DFT results

* Na₃NiO₂ (P4₂/mnm), spins ferromagnetic: WC spin polarization P close to the Fermi level -98.56 %, highest spin moment of any atom 0.761 μB
* Ti₂RhNiAg₂Al₂ (F222): r2SCAN meta-GGA formation enthalpy -0.30 eV atom⁻¹
* Cd₃Sn₂Se₂Te₃ (C2/m), -1.5% biaxial strain in the (001) plane: HISS calculated energy gap 0.00 eV
* Li₂MgTiS₄ (I4̄): PET-MAD-S 1.6 (machine-learned potential) elastic constant C44 18.76 GPa, isotropic Poisson ratio (VRH) 0.352, aggregate compressional wave velocity V_P 5.249 km/s, transverse acoustic velocity v_T in polycrystalline form 2.511 km/s, elastic-constant Debye temperature T_D 302.5 K
* Ni: r2SCAN meta-GGA net magnetic moment μ 0.69 μB per atom; vs measured: saturation moment per atom = 0.6 μB (bulk)
* Ag₃AsO₃ (R3c), +1.5% biaxial strain in the (0001) plane, other dimensions held: DFT-LDA calculated energy gap 1.91 eV
* C₁₄H₁₈Ag₂Cl₄N₂ (C2/m), +3% biaxial strain in the (001) plane: HISS calculated minimum direct band gap 1.980 eV, orientationally averaged effective hole mass (harmonic average) 3.640 m₀
* VW2MoSe8 (Imm2): r2SCAN+D3(BJ) formation enthalpy -0.68 eV atom⁻¹